Calculated properties

Formula & Symmetry & Case & Theory & Softest optical mode frequency at q = 0 (negative if unstable) [cm-1] \\
\hline
orthorhombic Cr$_{3}$NiC$_{4}$ & Pmmm & - & PET-OMat-S (machine-learned potential) & 67.41 \\
Sc2InAlN4 & Pmmm & at 10 GPa & DFT-PBEsol & 128.2 \\